Hg4SeTe3 (space group I-42m) by PET-MAD-S 1.6 (machine-learned potential) → bulk elastic modulus 40 GPa
PbSi3Ge4 (space group P3m1) by SevenNet-0 (machine-learned potential) (remark: doubtful: it relaxed to a cell whose proportions differ from the given one's by over 8%) → bulk elastic modulus 54 GPa
V6RuGe (space group Pm-3) by MACE-MPA-0 (machine-learned potential) → bulk elastic modulus 194 GPa
body-centered cubic Rb by r2SCAN meta-GGA → bulk elastic modulus 3 GPa; vs measured: bulk modulus 2.6 GPa (cubic, 298 K)
Mg2PBr (space group R3m) by PET-OMat-S+D3(BJ) (machine-learned potential) → bulk elastic modulus 32 GPa
In4As3Sb (space group Amm2) by PET-OMat-S (machine-learned potential) → bulk elastic modulus 45 GPa
K2MgZnH6 (potassium magnesium zinc hydride) (space group Fm-3m) by PET-OMat-S (machine-learned potential) → bulk elastic modulus 39 GPa
Sn3Ge3N8 (space group R-3m) by r2SCAN+D3(BJ)-ATM → bulk elastic modulus 214 GPa
Cd4Se3Te (space group P3m1) by SevenNet-l3i5 (machine-learned potential) → bulk elastic modulus 40 GPa
Sc2GaN3 (scandium gallium nitride) (space group P3m1), on the lattice of In2GaN3 by r2SCAN meta-GGA → bulk elastic modulus 124 GPa
Cd2SeTe (space group R3m) by SevenNet-l3i5 (machine-learned potential) → bulk elastic modulus 37 GPa
InGaAsSb (space group P3m1) by DFT-LDA → bulk elastic modulus 58 GPa
vacancy-ordered double perovskite Cs2WCl6 (space group Fm-3m) by DFT (PBE) → bulk elastic modulus 9 GPa
CaZnO2 (space group Cmmm) by MACE-MPA-0 (machine-learned potential) → bulk elastic modulus 83 GPa
Co4Mn2SiSb (space group R-3m) by PET-OMat-S (machine-learned potential) → bulk elastic modulus 178 GPa
rock-salt InN by r2SCAN meta-GGA → bulk elastic modulus 186 GPa; vs measured: bulk modulus 163 GPa (rock-salt, high-pressure phase, zero-pressure value, energy-dispersive XRD)
Ti-Nb-Ru compound TiNbRu2 (space group P4/mmm) by PET-OMat-S (machine-learned potential) → bulk elastic modulus 217 GPa
Li-Pd-Cd-In compound Li4PdCdIn2 (space group R3m) by PET-OMAD-S (machine-learned potential) → bulk elastic modulus 52 GPa
Mn3FeNi12 (space group P4/mmm) by SevenNet-l3i5 (machine-learned potential) → bulk elastic modulus 182 GPa
Pb2TiFeO6 (lead titanium iron oxide) (space group P4/mmm) by PET-OMat-S (machine-learned potential) → bulk elastic modulus 145 GPa
Sn3SiO8 (space group P2) by rigid-ion Morse (force field) → bulk elastic modulus 215 GPa
TaZrC2 (tantalum zirconium carbide) (space group R-3m) by PET-OMat-S (machine-learned potential) → bulk elastic modulus 263 GPa
Ti2HfC3 (titanium hafnium carbide) (space group I4/mmm) by DFT (PBEsol) → bulk elastic modulus 257 GPa
Ag (space group Fm-3m) by CHGNet 0.3.0 (machine-learned potential) → bulk elastic modulus 74 GPa; vs measured: bulk modulus 103.6 GPa (single crystal, from (C11+2C12)/3, ultrasonic)
BaIn2P2 (barium indium phosphide) (space group P6_3/mmc) by RPBE → bulk elastic modulus 43 GPa
W (space group Im-3m) by DFT-LDA → bulk elastic modulus 345 GPa; vs measured: bulk modulus 308 GPa (bcc)
PtPdGeSi (space group Pmn2_1) by PET-OMat-S (machine-learned potential) → bulk elastic modulus 142 GPa
BaCd2P2 (barium cadmium phosphide) (space group P-3m1) by DFT (PBEsol) → bulk elastic modulus 59 GPa
BiPCr2O6 (space group R3) by PET-OMat-S (machine-learned potential) (remark: not the ground state) → bulk elastic modulus 96 GPa
fcc Cu by DFT (PBE) → bulk elastic modulus 142 GPa; vs measured: bulk modulus 138 GPa (293 K, 99.9% purity)
Cd4Te3Se (space group P-43m) by Stillinger-Weber (force field) → bulk elastic modulus 45 GPa
Ba2TiSnO6 (barium titanium tin oxide) (space group P4/mmm), on the lattice of Sr2TiSnO6 by MACE-MPA-0 (machine-learned potential) → bulk elastic modulus 200 GPa